Simulation summary

| crystal | symmetry | system | theory | remark | result | experiment |
|---|---|---|---|---|---|---|
| Te (tellurium) | No. 221 | (111) face, 10.9 Å film | HSE12s+SOC | - | computed band gap 0.00 eV | bulk Te (P3121): band gap 0.32 eV (300 K, direct) |
| AsB2Ir5Mg2 | No. 127 | Mg_Ir^{×} center (14-fold site), 40-atom cell | r2SCAN | - | D(E) averaged from about 0.4 eV below to about 0.4 eV above EF 0.263 states/eV per atom | - |
| N7Ti3Zr4 | No. 2 | V_N^{×} center (next to 6 Zr), 28-atom cell | MS1 | - | D(E) averaged from about 0.4 eV below to about 0.4 eV above EF 0.385 states/eV per atom | - |
| Hf2Pd9Sn | No. 123 | Au_Pd center (site 1 of 4), 1 in 18 | r2SCAN+SOC | - | D(E) averaged from about 0.4 eV below to about 0.4 eV above EF 0.235 states/eV per atom | - |
| Zn4P6N12S | I-43m | Sn substituting for P, 1 in 12 | LAK | - | total magnetization of the cell 1 μ_B; maximum spin magnetic moment on a single atom 0.072 μ_B | - |
| Zr6InC | R-3 | (11-20) surface, 4.3 Å film | HSE06 | doubtful: it includes the strain energy of another functional's geometry | γ_surf 1.71 J/m^2 | - |
| marcasite-type ruthenium dinitride | - | - | LDA | - | D(E) averaged from about 0.2 eV below to about 0.2 eV above EF 0.463 states/eV per atom | - |
| BiFrZn | No. 187 | - | PET-MAD-S 1.6 (machine-learned potential) | - | bulk elastic modulus 22 GPa | - |